DFT results

Formula & Space group & Functional & Magnetization [T] \\
\hline
SrEuMgWO6 & F-43m & r²SCAN & 0.66 \\
CsFeGaF₆ & C2 & r²SCAN+U & 0.29 \\